Relaxed structures from a DFT study of these cases:
- tetrakis(ethylmethylamido)hafnium adsorbed on amorphous Al2O3 with 7.2 F per nm²
- the reaction Hf(NEtMe)4 → Hf(NEtMe)3* + NEtMe* (Hf(NEtMe)4 = tetrakis(ethylmethylamido)hafnium) on amorphous Al2O3 with 7.2 F per nm²
- the reaction F* + Hf(NEtMe)4 → NEtMe* + HfF(NEtMe)3 (Hf(NEtMe)4 = tetrakis(ethylmethylamido)hafnium) on amorphous Al2O3 with 7.2 F per nm²

They can include metastable forms and reference structures, such as a clean host or a free molecule. Learned potentials proposed many of the starting structures, and made any amorphous part.

A slab (Al72C12F16H44HfN4O106), relaxed in r2SCAN+rVV10 with the first 104 atoms held:
255
Lattice="14.9465 0 0 -0.4733 14.8365 0 0 0 35" pbc="T T F"
H 10.179 3.767 6
H 2.469 11.185 6
H 1.038 0.044 6.198
H 8.275 7.462 6.198
H 3.041 3.541 6.731
H 10.277 10.959 6.731
O 0.355 0.411 6.761
O 10.582 3.503 6.828
O 7.592 7.829 6.761
O 2.872 10.921 6.828
H 12.92 3.476 7.071
H 5.21 10.894 7.071
O 3.419 3.941 7.52
O 10.655 11.36 7.52
H 5.532 0.909 7.611
H 12.769 8.327 7.611
O 12.959 4.206 7.703
H 6.51 6.627 7.696
O 5.249 11.624 7.703
H 13.746 14.045 7.696
O 0.908 3.279 7.923
O 9.609 5.759 7.856
O 8.144 10.697 7.923
O 1.899 13.177 7.856
O 2.869 1.349 8.008
O 5.553 1.782 8.013
O 10.106 8.767 8.008
O 12.79 9.2 8.013
O 9.796 0.95 8.106
Al 0.861 1.464 8.097
Al 9.611 2.621 8.104
O 7.967 3.343 8.13
Al 11.228 4.802 8.081
O 2.086 8.368 8.106
Al 8.097 8.882 8.097
Al 1.901 10.039 8.104
O 0.257 10.761 8.13
Al 3.518 12.22 8.081
O 6.422 5.827 8.281
O 13.659 13.245 8.281
Al 8.092 5.105 8.485
Al 0.382 12.523 8.485
Al 4.02 2.601 8.626
O 11.853 6.381 8.639
Al 11.257 10.019 8.626
O 4.143 13.8 8.639
O 14.058 1.818 8.656
O 6.348 9.236 8.656
Al 2.06 4.405 8.78
Al 10.14 7.227 8.85
Al 9.296 11.824 8.78
Al 2.43 14.646 8.85
Al 14.329 3.702 8.858
Al 6.62 11.12 8.858
O 3.364 5.818 9.201
O 10.6 13.236 9.201
Al 6.812 2.434 9.336
O 10.482 3.667 9.326
Al 14.048 9.853 9.336
O 2.772 11.086 9.326
Al 10.332 0.011 9.432
O 1.192 0.202 9.424
Al 2.622 7.429 9.432
O 8.428 7.62 9.424
O 5.396 3.583 9.509
O 0.506 5.039 9.528
Al 5.085 5.312 9.5
O 12.633 11.001 9.509
O 7.743 12.458 9.528
Al 12.322 12.73 9.5
O 2.82 3.28 9.972
O 10.057 10.698 9.972
Al 12.64 7.015 10.114
Al 4.93 14.433 10.114
O 6.635 0.832 10.174
Al 13.199 1.684 10.16
O 8.344 5.219 10.245
O 13.872 8.251 10.174
Al 5.489 9.102 10.16
O 0.634 12.638 10.245
O 11.574 0.961 10.329
O 3.864 8.38 10.329
O 13.266 3.426 10.36
O 5.556 10.844 10.36
O 3.74 0.205 10.503
O 10.977 7.623 10.503
O 8.234 2.634 10.619
O 0.524 10.052 10.619
Al 7.493 6.852 10.739
O 1.411 7.275 10.674
Al -0.216 14.27 10.739
O 8.648 14.694 10.674
Al 9.451 3.925 10.782
Al 1.741 11.344 10.782
O 5.783 6.028 10.955
O 13.02 13.446 10.955
O 13.334 5.786 11.122
O 5.624 13.205 11.122
Al 0.322 5.853 11.183
Al 7.559 13.271 11.183
O 14.385 0.993 11.252
O 6.675 8.411 11.252
Al 7.978 1.094 11.604
Al 0.268 8.512 11.604
Al 2.708 3.54 11.687
Al 12.52 4.331 11.679
Al 9.898 10.987 11.684
Al 4.792 11.764 11.689
O 10.749 4.408 11.887
O 3.012 11.815 11.896
Al 10.129 7.728 12.048
Al 3.322 8.34 12.042
Al 2.924 0.274 12.069
Al 11.016 0.943 12.051
O 1.132 4.432 12.186
O 8.541 6.937 12.228
O 8.356 11.827 12.203
O 0.846 14.365 12.214
O 2.813 1.989 12.522
O 1.82 9.111 12.543
O 10.043 9.422 12.471
O 9.523 1.724 12.569
O 7.324 14.438 12.625
O 12.359 2.01 12.679
O 3.977 4.218 12.733
Al 5.19 5.659 12.695
O -0.022 7.108 12.652
O 4.627 9.369 12.686
O 11.24 11.692 12.668
Al 12.454 13.101 12.695
Al 13.97 1.223 12.895
O 6.063 1.747 12.941
Al 6.259 8.629 12.908
O 3.692 6.859 12.957
O 3.62 14.188 13.014
O 10.975 14.328 12.989
O 11.221 6.807 13.091
O 6.692 4.763 13.278
O 12.699 9.357 13.308
O 13.955 12.204 13.34
O 12.729 4.532 13.497
O 5.016 11.912 13.463
O 6.185 7.05 13.601
O 13.456 14.499 13.61
Al 10.864 5.003 13.693
Al 7.796 6.243 13.745
Al 3.27 12.477 13.803
Al 0.149 13.723 13.77
Al 5.25 0.438 13.863
Al 6.546 3.141 13.927
Al 0.666 3.918 13.867
F 9.115 5.014 13.904
O 6.713 9.934 13.946
Al 10.993 10.247 13.938
Al 7.926 11.234 13.94
O 14.466 2.528 13.958
F 1.481 12.557 13.967
Al 3.583 2.749 14.079
Al 13.677 10.633 14.065
Al 12.141 7.887 14.186
Al 9.415 2.17 14.327
Al 1.737 9.586 14.27
Al 4.837 10.3 14.333
Al 7.576 14.31 14.343
Al 12.513 2.829 14.392
Al 0.241 7.047 14.387
O 10.786 3.243 14.483
O 3.064 10.673 14.514
Al 3.47 7.164 14.703
O 0.116 9.862 14.662
O 9.34 10.528 14.677
Al 10.722 14.606 14.732
O 3.97 1.175 14.837
O 7.888 2.642 14.817
O 1.941 3.092 14.756
O 0.07 5.291 14.766
O 7.384 12.627 14.846
O 9.543 0.384 14.862
F 5.066 3.413 14.891
O 1.815 7.801 14.865
O 1.44 0.032 14.951
O 8.705 7.18 15.031
O 13.521 7.176 15.028
O 5.959 14.609 14.957
Al 13.162 5.412 15.106
O 10.951 8.781 15.062
F 12.277 11.059 15.061
F 12.189 1.178 15.184
F 4.441 8.558 15.164
O 11.354 5.756 15.356
F 3.814 5.797 15.55
O 3.744 13.242 15.451
Al 1.126 1.666 15.588
Al 9.251 8.879 15.642
Al 5.619 12.93 15.611
F 11.12 13.328 15.672
F 5.337 11.127 15.843
F 13.052 3.803 15.852
Al 2.706 14.748 16.018
Al 9.831 6.271 16.142
H 1.669 11.93 16.149
F 14.725 1.895 16.526
H 0.151 12.78 16.508
F 8.055 9.379 16.696
F 2.368 1.44 16.785
F 9.117 5.006 16.919
H 2.955 10.532 16.949
H 8.564 12.104 16.938
C 1.109 12.432 16.929
F 10.01 7.679 17.111
F 4.435 0.18 17.305
H 7.669 14.502 17.298
H 6.579 0.471 17.392
N 5.999 13.18 17.493
N 1.875 13.565 17.459
H 4.137 9.435 17.629
H 1.772 8.56 17.732
H 0.867 11.694 17.696
C 6.682 14.47 17.769
C 3.291 10.09 17.888
H 6.388 11.134 17.866
H 0.18 14.759 17.902
C 8.288 12.116 17.992
C 6.777 12.097 18.188
Hf 3.896 13.151 18.348
H 8.693 11.209 18.44
C 1.016 14.29 18.438
C 2.171 9.242 18.487
H 8.762 12.972 18.473
H 1.353 9.87 18.844
N 3.772 11.158 18.755
H 6.839 14.59 18.847
H 2.077 0.265 18.87
H -0.316 12.729 19.185
H 5.279 0.978 19.329
H 2.523 8.634 19.322
H 6.581 12.188 19.266
H 5.174 9.846 19.634
C 0.445 13.419 19.55
C 4.432 10.6 19.931
H 1.223 12.833 20.047
N 3.994 14.046 20.149
C 4.942 0.584 20.285
H -0.03 14.055 20.299
H 4.959 11.368 20.498
H 4.154 1.251 20.649
H 3.722 10.121 20.616
H 5.782 0.639 20.991
H 3.211 12.473 21.27
C 3.658 13.454 21.444
H 1.811 14.56 21.724
H 4.581 13.284 22.022
C 2.699 14.283 22.293
H 3.638 0.359 22.665
H 2.381 13.698 23.158

A slab (Al72F16H12O106), relaxed in r2SCAN+rVV10 with the first 104 atoms held:
206
Lattice="14.9465 0 0 -0.4733 14.8365 0 0 0 35" pbc="T T F"
H 10.179 3.767 6
H 2.469 11.185 6
H 1.038 0.044 6.198
H 8.275 7.462 6.198
H 3.041 3.541 6.731
H 10.277 10.959 6.731
O 0.355 0.411 6.761
O 10.582 3.503 6.828
O 7.592 7.829 6.761
O 2.872 10.921 6.828
H 12.92 3.476 7.071
H 5.21 10.894 7.071
O 3.419 3.941 7.52
O 10.655 11.36 7.52
H 5.532 0.909 7.611
H 12.769 8.327 7.611
O 12.959 4.206 7.703
H 6.51 6.627 7.696
O 5.249 11.624 7.703
H 13.746 14.045 7.696
O 0.908 3.279 7.923
O 9.609 5.759 7.856
O 8.144 10.697 7.923
O 1.899 13.177 7.856
O 2.869 1.349 8.008
O 5.553 1.782 8.013
O 10.106 8.767 8.008
O 12.79 9.2 8.013
O 9.796 0.95 8.106
Al 0.861 1.464 8.097
Al 9.611 2.621 8.104
O 7.967 3.343 8.13
Al 11.228 4.802 8.081
O 2.086 8.368 8.106
Al 8.097 8.882 8.097
Al 1.901 10.039 8.104
O 0.257 10.761 8.13
Al 3.518 12.22 8.081
O 6.422 5.827 8.281
O 13.659 13.245 8.281
Al 8.092 5.105 8.485
Al 0.382 12.523 8.485
Al 4.02 2.601 8.626
O 11.853 6.381 8.639
Al 11.257 10.019 8.626
O 4.143 13.8 8.639
O 14.058 1.818 8.656
O 6.348 9.236 8.656
Al 2.06 4.405 8.78
Al 10.14 7.227 8.85
Al 9.296 11.824 8.78
Al 2.43 14.646 8.85
Al 14.329 3.702 8.858
Al 6.62 11.12 8.858
O 3.364 5.818 9.201
O 10.6 13.236 9.201
Al 6.812 2.434 9.336
O 10.482 3.667 9.326
Al 14.048 9.853 9.336
O 2.772 11.086 9.326
Al 10.332 0.011 9.432
O 1.192 0.202 9.424
Al 2.622 7.429 9.432
O 8.428 7.62 9.424
O 5.396 3.583 9.509
O 0.506 5.039 9.528
Al 5.085 5.312 9.5
O 12.633 11.001 9.509
O 7.743 12.458 9.528
Al 12.322 12.73 9.5
O 2.82 3.28 9.972
O 10.057 10.698 9.972
Al 12.64 7.015 10.114
Al 4.93 14.433 10.114
O 6.635 0.832 10.174
Al 13.199 1.684 10.16
O 8.344 5.219 10.245
O 13.872 8.251 10.174
Al 5.489 9.102 10.16
O 0.634 12.638 10.245
O 11.574 0.961 10.329
O 3.864 8.38 10.329
O 13.266 3.426 10.36
O 5.556 10.844 10.36
O 3.74 0.205 10.503
O 10.977 7.623 10.503
O 8.234 2.634 10.619
O 0.524 10.052 10.619
Al 7.493 6.852 10.739
O 1.411 7.275 10.674
Al -0.216 14.27 10.739
O 8.648 14.694 10.674
Al 9.451 3.925 10.782
Al 1.741 11.344 10.782
O 5.783 6.028 10.955
O 13.02 13.446 10.955
O 13.334 5.786 11.122
O 5.624 13.205 11.122
Al 0.322 5.853 11.183
Al 7.559 13.271 11.183
O 14.385 0.993 11.252
O 6.675 8.411 11.252
Al 7.978 1.094 11.604
Al 0.268 8.512 11.604
Al 2.708 3.55 11.685
Al 12.526 4.326 11.686
Al 9.896 10.976 11.681
Al 4.791 11.758 11.698
O 10.751 4.407 11.887
O 3.009 11.828 11.926
Al 11.019 0.946 12.05
Al 3.327 8.358 12.042
Al 2.902 0.28 12.063
Al 10.138 7.725 12.05
O 1.157 4.414 12.225
O 8.546 6.949 12.222
O 8.35 11.813 12.203
O 0.853 14.328 12.19
O 2.887 1.997 12.52
O 1.83 9.129 12.544
O 10.033 9.415 12.471
O 9.522 1.718 12.576
O 7.318 14.419 12.632
O 12.362 2.003 12.671
O 4.003 4.234 12.718
Al 5.216 5.683 12.693
O -0.003 7.101 12.65
O 4.63 9.418 12.684
O 11.233 11.674 12.654
Al 12.417 13.089 12.667
O 6.27 1.788 12.804
Al 13.995 1.217 12.915
Al 6.267 8.65 12.908
O 3.718 6.886 12.955
O 3.652 14.224 12.978
O 10.902 14.305 12.959
O 11.225 6.805 13.091
O 6.742 4.801 13.236
O 12.702 9.337 13.292
O 13.943 12.184 13.296
O 12.731 4.551 13.498
O 5.009 11.963 13.515
O 13.343 14.458 13.53
Al 5.4 0.478 13.631
O 6.199 7.075 13.61
Al 10.881 5.008 13.7
Al 7.824 6.273 13.748
Al 0.058 13.722 13.736
Al 3.173 12.508 13.809
O 14.429 2.567 13.946
Al 6.645 3.181 13.877
Al 0.716 3.854 13.943
F 9.132 5.028 13.913
Al 11.01 10.228 13.931
Al 7.971 11.208 13.944
Al 3.667 2.816 14.037
O 6.695 9.965 13.95
Al 13.677 10.624 14.041
F 1.431 12.598 14.072
Al 12.158 7.867 14.193
Al 9.45 2.17 14.336
Al 1.735 9.594 14.28
Al 12.54 2.839 14.372
Al 0.264 7.02 14.385
Al 4.815 10.267 14.381
Al 7.643 14.319 14.352
O 10.808 3.249 14.482
O 3.061 10.7 14.522
O 0.113 9.857 14.641
Al 3.476 7.164 14.702
O 9.373 10.523 14.681
Al 10.767 14.605 14.709
O 1.136 0.143 14.768
O 4.247 1.263 14.756
O 7.918 2.631 14.823
O 2.052 3.022 14.801
F 5.162 3.488 14.82
O 0.111 5.269 14.781
O 7.39 12.619 14.816
O 9.579 0.384 14.877
O 1.83 7.805 14.859
O 5.959 14.574 14.862
O 8.728 7.196 15.033
O 13.548 7.157 15.021
F 12.285 11.049 15.038
Al 13.189 5.395 15.12
O 10.977 8.774 15.067
Al 5.56 12.816 15.111
F 12.22 1.18 15.173
F 4.44 8.575 15.175
O 11.376 5.765 15.362
O 3.798 13.292 15.397
F 3.835 5.777 15.506
F 11.155 13.307 15.621
Al 1.366 1.535 15.692
Al 9.289 8.88 15.68
F 13.071 3.785 15.855
F 5.365 11.193 15.856
Al 4.115 0.092 16.097
Al 9.848 6.273 16.146
F 2.664 0.873 16.75
F 0.248 2.153 16.737
F 8.072 9.419 16.679
F 9.117 5.001 16.887
F 10.014 7.689 17.11
F 5.129 0.118 17.398
